With PBEsol on HSE06 geometries, we obtain for Au on Si's site next to Ge on Si's site in diamond cubic Si (Fd-3m) (charge 0, spin 3/2, about C3v symmetry, nucleus: Si with 4 Si at 2.35 to 2.36 Å, 6.02 Å from the atom with the most spin, mean of 3 alike) (remark: the ground state is unsure) a net spin on the atom (in its Voronoi cell) of 0.034 electrons.